1. LuCuSSe (space group C2/m): DFT-r2SCAN hole mass (harmonic mean over directions) 0.401 m_e
2. B2PAs (space group R3m), (10-10) in-plane biaxial strain of -1.2%: r²SCAN-L hole mass (harmonic mean over directions) 0.257 m_e, energy relative to the unstrained cell 4.758 meV/atom, mean in-plane stress, positive in tension -4.882 GPa
3. Ga2Al4AsP5 (space group P3m1): GAM hole mass (harmonic mean over directions) 0.377 m_e, shear modulus (Hill average) 52.36 GPa, Young's modulus (Hill average) 128.6 GPa, elastic constant C11 157.7 GPa, elastic constant C12 44.64 GPa
4. C18H14O2S2 (space group P-1): rev-vdW-DF2 (remark: doubtful) hole mass (harmonic mean over directions) 1.528 m_e